First-principles data

r2SCAN+rVV10 gives C12H10B2N2O2 in #14 an energy offset between the first and second valence bands of 0.00 eV.
r2SCAN shifted to the HSE06 gap gives SrPdO(AsO4) in C2/c a refractive index n_c at 589 nm of 1.73, an index of refraction for 589 nm light polarized perpendicular to the bc-plane of 1.81 and a real part of the refractive index for E ∥ b at 589 nm of 2.01.
r2SCAN meta-GGA gives Ag2Pd3Sb2 in #166 an Im ε_inter at ħω = 3 eV of 12 and an Im ε_inter at ħω = 5 eV of 7.8.
r2SCAN meta-GGA predicts that CuNi9Si2 in #123 has a cell volume per atom of 10.5 Å³ per atom.
r2SCAN meta-GGA predicts that MnO8RbTc2 in #147 has a Mn 3d projected DOS at the Fermi level (states/eV per Mn atom) of 0.42, a Tc 4d projected DOS at the Fermi level (states/eV per Tc atom) of 1.35 and an O 2p projected DOS at the Fermi level (states/eV per O atom) of 0.28.
r2SCAN meta-GGA gives La3Ga2Si3 in Cmcm a resistivity × MFP, worst axis of 45.0 ×10⁻¹⁶ Ω m² and a current spin polarization of -6 %.
r2SCAN+U predicts that Br8PuSn2Tl in #2 has a shortest Sn–Br bond length of 2.69 Å, a shortest Pu–Br bond length of 2.89 Å and a shortest Tl–Br bond length of 3.26 Å.
r2SCAN+rVV10 predicts that the 237Np Mössbauer spectrum of Tl3Sc3NpSe8 in R-3m has a Np isomer shift relative to NpAl2 of -2 mm/s.
r2SCAN meta-GGA gives Pd3Rh in #221 a real part of the dielectric function at 633 nm of -20 and an imaginary relative permittivity (2nk) at 633 nm of 23.
r2SCAN meta-GGA predicts that CaO5Ti2 in #59 has a conduction-band effective mass along a of 0.81 m_e, an electron effective mass m_e* along the b direction of 1.1 m_e and an electron mass parallel to the c-axis of 17 m_e.
r2SCAN meta-GGA gives AgCa2Ga3 in #69 a resistivity × MFP, worst axis of 23.2 ×10⁻¹⁶ Ω m².
r2SCAN meta-GGA predicts that SmAg2In in Fm-3m (remark: metallic, and in good metals electrons carry most of the heat) has a Pugh's ratio B/G of 3.11, a longitudinal wave velocity of 3.58 km/s, a shear-wave speed c_s of 1.70 km/s, a Debye velocity of 1.91 km/s, a Debye temperature of 204 K and a theoretical minimum κ_L of 0.50 W/(m K).
r2SCAN meta-GGA predicts that C3Fe2Sc2 in #12 has an electron occupation of the 3d subshell per scandium atom of 1.8, an electron occupation of the 3d subshell per iron atom of 6.6, a DOS-weighted average of E − E_F over occupied Fe 3d states of -3.05 eV, an electron occupation of the 2p subshell per carbon atom of 3.4 and a DOS-weighted average of E − E_F over occupied C 2p states of -3.92 eV.
r2SCAN meta-GGA predicts that MgHgPtO4 in Imma has a m_h* (∥ c) of 1.9 m_e, a hole effective mass along a of 2.6 m_e and a hole effective mass along the b axis of 2.8 m_e.
r2SCAN meta-GGA predicts that CaCeCu2Ge2 in #164 has a DOS(E_F) of 0.35 per eV per atom.
r2SCAN meta-GGA gives Mo2Nb2V in #166 a niobium electric field gradient (V_zz) of -2.48 ×10²¹ V/m², a η_Q(Nb) of 0.00, a modulus of the niobium nuclear quadrupole coupling e²Qq/h of 19.2 MHz, a maximum niobium nuclear quadrupole resonance (NQR) frequency of 3.20 MHz, a vanadium electric field gradient (V_zz) of 0.87 ×10²¹ V/m² and a η_Q(V) of 0.00.